crystal & symmetry & method & band gap calculated with the GLLB-SC functional [eV] \\
\hline
Cs$_{4}$Rb$_{2}$MgV$_{2}$O$_{8}$Te & P$\bar{3}$m1 & GLLB-SC & 3.12 \\